We ran HSE06 hybrid DFT on trigonal UCaTlCl₆ (P3̄1c) and found that its sizes of the largest moments within atomic spheres (U) is 2.72 μB.
When MnUI6 (P-31m) is calculated with HSE06 hybrid DFT, the sizes of the largest moments within atomic spheres (Mn) is 4.61 μB and the sizes of the largest moments within atomic spheres (U) is 2.00 μB.
We ran HSE06 hybrid DFT on tetragonal TiCr₂O₄ (I4₁/amd) and found that its sizes of the largest moments within atomic spheres (Cr) is 3.00 μB.
We ran HSE06 hybrid DFT on Rb3Li2AuF9 (P-3m1) and found that its sizes of the largest moments within atomic spheres (Au) is 0.41 μB and its sizes of the largest moments within atomic spheres (F) is 0.14 μB.
When monoclinic MnAg₃Br₆Cl₂ (C2/m) is calculated with HSE06 hybrid DFT, the sizes of the largest moments within atomic spheres (Mn) is 4.50 μB, the sizes of the largest moments within atomic spheres (Ag) is 0.30 μB, the sizes of the largest moments within atomic spheres (Br) is 0.24 μB and the sizes of the largest moments within atomic spheres (Cl) is 0.12 μB.
We ran HSE06 hybrid DFT on monoclinic NbFe₂Br₈ (C2/m) and found that its sizes of the largest moments within atomic spheres (Fe) is 3.51 μB and its sizes of the largest moments within atomic spheres (Nb) is 0.77 μB.
We ran HSE06 hybrid DFT on BaNdMn2O6 (P4/mmm) (remark: 4f moments left out) and found that its sizes of the largest moments within atomic spheres (Mn) is 3.13 μB.
When monoclinic TiNi₂Te₃ (P2₁/m) is calculated with HSE06 hybrid DFT, the sizes of the largest moments within atomic spheres (Ni) is 0.88 μB.
We ran HSE06 hybrid DFT on monoclinic TiCrO₄ (P2/c) and found that its sizes of the largest moments within atomic spheres (Cr) is 1.71 μB.
We ran HSE06 hybrid DFT on orthorhombic TiMnSr₂O₅ (Ima2) and found that its sizes of the largest moments within atomic spheres (Mn) is 3.95 μB.
When monoclinic CrLiRb₂I₆ (C2/m) is calculated with HSE06 hybrid DFT, the sizes of the largest moments within atomic spheres (Cr) is 3.20 μB.
When triclinic C₁₀H₁₀BCl₃CuF₄N₂S₂ (P1̄) is calculated with HSE06 hybrid DFT, the sizes of the largest moments within atomic spheres (Cu) is 0.65 μB.